First-principles data

r2SCAN run on In5Sn [Cmmm] (remark: doubtful) finished: DOS within ~0.2 eV of EF = 0.411 states/eV per atom
HSE06 run on C54 TiGe2 [Fddd], +0.5% biaxial strain in the (001) plane finished: DOS within ~0.2 eV of EF = 0.269 states/eV per atom, strain energy = 0.388 meV atom⁻¹, average in-plane stress (σxx + σyy)/2 (tensile > 0) = 0.948 GPa
BLYP run on BaZn [Pm-3m] (remark: doubtful: it relaxed to a cell whose proportions differ from the given one's by over 8%) finished: DOS within ~0.2 eV of EF = 0.686 states/eV per atom, Fermi velocity averaged over the Fermi surface = 6.776 10⁵ m/s, orientationally averaged unscreened plasma frequency = 5.233 eV, ħω_p,ab = 5.213 eV, Drude ħω_p (c-axis component) = 5.272 eV, orientationally averaged ρλ figure of merit = 13.32 10⁻¹⁶ Ω m²
mBEEF run on Hf4InMgNb4 [Cmmm] finished: DOS within ~0.2 eV of EF = 0.925 states/eV per atom
HSE06 run on Ti6SiSn2 [P-62m] finished: DOS within ~0.2 eV of EF = 0.369 states/eV per atom
SG4 run on Ru2ScZr [Fm-3m] finished: DOS within ~0.2 eV of EF = 0.425 states/eV per atom, Fermi velocity averaged over the Fermi surface = 6.650 10⁵ m/s, orientationally averaged unscreened plasma frequency = 5.810 eV, orientationally averaged ρλ figure of merit = 10.95 10⁻¹⁶ Ω m²
TM run on GeSc [Cmcm] finished: DOS within ~0.2 eV of EF = 0.476 states/eV per atom, Fermi velocity averaged over the Fermi surface = 4.730 10⁵ m/s
r2SCAN+SOC run on HfNi2Si2 [I4/mmm], using the TiNi2Si2 cell parameters finished: DOS within ~0.2 eV of EF = 0.584 states/eV per atom